YBO2Se (Cmc21, No. 36), +1.2% axial strain in the [010] direction / DFT-PBEsol (remark: doubtful) / direction-averaged hole mass mh (harmonic mean): 0.664 m₀
carbon dioxide-III, pressure: 0.5 GPa / EV93 / direction-averaged hole mass mh (harmonic mean): 3.129 m₀
Ba2Sr2Se3Te (I4/mmm), at 8 GPa / GLLB-SC (remark: doubtful) / direction-averaged hole mass mh (harmonic mean): 0.432 m₀
InGe3O6H3 (R3m, No. 160) / vdW-DF-cx (remark: doubtful) / direction-averaged hole mass mh (harmonic mean): 1.950 m₀
pyrite-type platinum diphosphide / DFT-PBEsol / direction-averaged hole mass mh (harmonic mean): 0.222 m₀ / VRH shear modulus G: 124.9 GPa / Young's modulus E in the Hill approximation: 309.4 GPa / elastic stiffness constant C11: 430.6 GPa / elastic stiffness constant C12: 79.90 GPa
BaSrSn4O6 (Amm2, No. 38) / DFT-PBEsol / direction-averaged hole mass mh (harmonic mean): 0.247 m₀
Cs2SnPbSe6 (P1), +2% biaxial strain in the (001) plane, other dimensions held / DFT (r2SCAN) / direction-averaged hole mass mh (harmonic mean): 1.951 m₀
Ca2NbIrO6 (Fm-3m, No. 225) / DFT (r2SCAN) (remark: doubtful) / direction-averaged hole mass mh (harmonic mean): 1.472 m₀
C12H12N2Te2 (P-1, No. 2), pressure: 1.5 GPa / r²SCAN+D3(BJ)-ATM / direction-averaged hole mass mh (harmonic mean): 1.032 m₀
Hg2Mg4S3Se3 (P3m1, No. 156) / DFT (r2SCAN) / direction-averaged hole mass mh (harmonic mean): 0.417 m₀
C10H4N4S4 (P21/c, No. 14) / HSE06+D3(BJ) (remark: doubtful) / direction-averaged hole mass mh (harmonic mean): 1.083 m₀
Li3PSe4 (Pmn21) / rMS-RPBEl / direction-averaged hole mass mh (harmonic mean): 1.219 m₀
SrAl2PtO6 (R-3, No. 148) / DFT-PBEsol / direction-averaged hole mass mh (harmonic mean): 2.250 m₀ / VRH shear modulus G: 60.16 GPa / Young's modulus E in the Hill approximation: 154.6 GPa / elastic stiffness constant C11: 284.5 GPa / elastic stiffness constant C12: 83.41 GPa
Rb3NbO8 (I-42m, No. 121) / DFT-PBEsol (remark: doubtful) / direction-averaged hole mass mh (harmonic mean): 4.023 m₀
NaAg2AlF6 (Fm-3m), at 1.5 GPa / DFT (LDA) / direction-averaged hole mass mh (harmonic mean): 3.422 m₀
C4H5N3O2 (P1), at 6 GPa / r²SCAN+D3(BJ) / direction-averaged hole mass mh (harmonic mean): 1.433 m₀
AlGa3O6 (R3, No. 146), biaxially strained by +3% in the (0001) plane, cell otherwise fixed / DFT-PBEsol / direction-averaged hole mass mh (harmonic mean): 1.613 m₀ / total energy per atom referenced to zero strain: 27.48 meV per atom / average in-plane stress (σxx + σyy)/2 (tensile > 0): 15.04 GPa
SrCu2GeSe4 (P3221, No. 154) / DFT-PBEsol / direction-averaged hole mass mh (harmonic mean): 0.185 m₀ / median optical transition energy E_med: 3.411 eV
MgHgCdSe3 (P3m1, No. 156), keeping the MgHgCdS3 lattice / DFT-PBEsol / direction-averaged hole mass mh (harmonic mean): 0.193 m₀
SnZnO2 (P21/m, No. 11) / r²SCAN+D3(BJ) / direction-averaged hole mass mh (harmonic mean): 1.459 m₀
NaS (Cmce) / HSE03 (remark: doubtful) / direction-averaged hole mass mh (harmonic mean): 1.517 m₀
C2F6Hg2O6S2 (P-1, No. 2), pressure: 3 GPa / DFT (LDA) / direction-averaged hole mass mh (harmonic mean): 5.299 m₀
Ba2Bi2O7 (C2/m), -3.6% biaxial strain in the (010) plane, other dimensions held / DFT-PBEsol (remark: doubtful) / direction-averaged hole mass mh (harmonic mean): 1.783 m₀
double perovskite strontium nickel tungstate (I4/m, No. 87) / vdW-DF-cx (remark: doubtful) / direction-averaged hole mass mh (harmonic mean): 0.752 m₀